Computed values

formula	space group	functional	computed band-gap energy [eV]
CaCuGe2O6	C2/c	r2SCAN+U	2.1